Br3 Cs1 Cu2 in Cmcm, No. 63 | PBEsol | ΔE$_{f}$: -0.91 eV atom⁻¹
aluminium arsenide in P6$_{3}$mc, No. 186, at the lattice parameters of AlP | HSE06@PBE | theoretical energy band gap: 2.33 eV [measured: unstrained AlAs (F-43m): band gap = 2.16 eV (298 K)]
titanium orthosilicate in Cmmm, No. 65, (010) plane strained biaxially by +1% | PBE0 | theoretical energy band gap: 3.42 eV
Fe1 Nb1 Te4 in Pm, No. 6, (001) plane strained biaxially by -1.5% | rev-vdW-DF2 | density of states N(E) averaged over approximately E$_{F}$ ± 0.4 eV: 0.668 states/eV per atom | mean biaxial stress (tension positive): -1.766 GPa
Ge1 S1 Se1 in P2/m, No. 10 | PBE+D3(BJ) | bulk modulus: 39 GPa
Li4 Nb1 O4 in I4/m, No. 87 | PBEsol | a: 7.629 Å | lattice parameter c: 3.259 Å | ρ: 3.233 g/cc | average nearest-neighbor distance: 1.923 Å | shortest Li–X distance (X in the first shell): 1.921 Å | longest Li–X distance (X = first-shell neighbor): 2.043 Å
Ga3AlN4 in P-43m, +1.6% biaxial strain in the (001) plane | GFN1-xTB (tight binding) (remark: without LO-TO splitting) | highest optical phonon frequency at Γ: 464 cm⁻¹
Nb1 S1 Se3 Sn1, two-dimensional structure, at the lattice parameters of VSnSSe$_{3}$ | PBE | average nearest-neighbor distance: 2.552 Å | vertical distance between the top and bottom atoms: 3.289 Å | average Nb-site bond length (6 nearest neighbors): 2.591 Å
ordered NbS$_{0.5}$Se$_{1.5}$, two-dimensional structure | r²SCAN (remark: doubtful) | workfunction: 5.72 eV
ordered GaP$_{0.5}$Sb$_{0.5}$ in P$\bar{4}$m2, No. 115, (001) plane strained biaxially by +3% | PET-OMAD-S (machine-learned potential) | atomic volume: 24.7 A^3/atom
Cu3 Ni3 Sn2 in Pm, No. 6 | PET-MAD-S 1.6 (machine-learned potential) | atomic volume: 13.2 A^3/atom
Cd1 Cu1 O2 in P4/nmm, No. 129 | rev-vdW-DF2 | atomic volume: 12.9 A^3/atom